First-principles data

[r2SCAN] SrTcH₉ (space group P6₃/mmc): number of electrons in occupied 4d states per Tc atom = 6.2, VBM-referenced center of mass of the occupied Tc 4d partial DOS = -2.15 eV, number of electrons in occupied 1s states per H atom = 1.2, VBM-referenced center of mass of the occupied H 1s partial DOS = -2.19 eV
[r2SCAN] Li₆Gd₂UN₆ (space group P3̄1m): number of electrons in occupied 5f states per U atom = 2.7, VBM-referenced center of mass of the occupied U 5f partial DOS = -1.39 eV, number of electrons in occupied 2p states per N atom = 4.2, VBM-referenced center of mass of the occupied N 2p partial DOS = -1.81 eV
[r2SCAN] BaPt₂SbAs (space group P2₁/m): number of electrons in occupied 5p states per Ba atom = 6.0, Ba 5p-band center vs. EF (occupied states) = -13.35 eV, number of electrons in occupied 5d states per Pt atom = 9.1, Pt 5d-band center vs. EF (occupied states) = -3.46 eV, number of electrons in occupied 5s states per Sb atom = 1.7, Sb 5s-band center vs. EF (occupied states) = -9.90 eV
[r2SCAN] TmPtAl (space group Pnma): number of electrons in occupied 5d states per Tm atom = 2.1, Tm 5d-band center vs. EF (occupied states) = -3.02 eV, number of electrons in occupied 5d states per Pt atom = 9.0, Pt 5d-band center vs. EF (occupied states) = -4.14 eV, number of electrons in occupied 3p states per Al atom = 2.3, Al 3p-band center vs. EF (occupied states) = -3.32 eV
[r2SCAN] Tl₂Mg(SO₄)₂·6H₂O (space group P2₁/c): number of electrons in occupied 6s states per Tl atom = 2.0, VBM-referenced center of mass of the occupied Tl 6s partial DOS = -2.22 eV, number of electrons in occupied 6p states per Tl atom = 0.4, VBM-referenced center of mass of the occupied Tl 6p partial DOS = -2.89 eV, number of electrons in occupied 1s states per H atom = 0.4, VBM-referenced center of mass of the occupied H 1s partial DOS = -6.99 eV
[r2SCAN] CeBi₂Cu₂O₄S₂ (space group I4/mmm): number of electrons in occupied 5d states per Ce atom = 1.3, Ce 5d-band center vs. EF (occupied states) = -5.01 eV, number of electrons in occupied 4f states per Ce atom = 0.9, Ce 4f-band center vs. EF (occupied states) = -2.42 eV, number of electrons in occupied 6s states per Bi atom = 1.8, Bi 6s-band center vs. EF (occupied states) = -10.09 eV
[r2SCAN+rVV10] C₁₅H₁₃ClN₂O₂S (space group P1̄): number of electrons in occupied 2p states per C atom = 2.6, VBM-referenced center of mass of the occupied C 2p partial DOS = -5.25 eV, number of electrons in occupied 1s states per H atom = 0.6, VBM-referenced center of mass of the occupied H 1s partial DOS = -6.17 eV, number of electrons in occupied 2p states per O atom = 4.4, VBM-referenced center of mass of the occupied O 2p partial DOS = -4.36 eV
[r2SCAN] Yb₃TaO₆ (space group C2/m): number of electrons in occupied 2p states per O atom = 4.9, O 2p-band center vs. EF (occupied states) = -5.52 eV
[r2SCAN+rVV10] MgIn2Se4 (space group P-1): number of electrons in occupied 5s states per In atom = 1.0, VBM-referenced center of mass of the occupied In 5s partial DOS = -5.76 eV, number of electrons in occupied 5p states per In atom = 1.6, number of electrons in occupied 4p states per Se atom = 4.7, VBM-referenced center of mass of the occupied Se 4p partial DOS = -1.91 eV
[r2SCAN+rVV10] ordered Rb₀.₅Na₀.₅NH₂ (space group Pnma): number of electrons in occupied 4p states per Rb atom = 6.0, VBM-referenced center of mass of the occupied Rb 4p partial DOS = -10.63 eV, number of electrons in occupied 2p states per N atom = 4.5, VBM-referenced center of mass of the occupied N 2p partial DOS = -2.47 eV, number of electrons in occupied 1s states per H atom = 0.4, VBM-referenced center of mass of the occupied H 1s partial DOS = -5.60 eV
[r2SCAN] ErCoGe₂ (space group Cmcm): number of electrons in occupied 4p states per Ge atom = 2.9, Ge 4p-band center vs. EF (occupied states) = -3.63 eV
[r2SCAN] Tl2MgSnO6 (space group R3): number of electrons in occupied 6s states per Tl atom = 0.8, VBM-referenced center of mass of the occupied Tl 6s partial DOS = -5.04 eV, number of electrons in occupied 6p states per Tl atom = 0.7, VBM-referenced center of mass of the occupied Tl 6p partial DOS = -2.59 eV, number of electrons in occupied 5s states per Sn atom = 0.6, VBM-referenced center of mass of the occupied Sn 5s partial DOS = -5.89 eV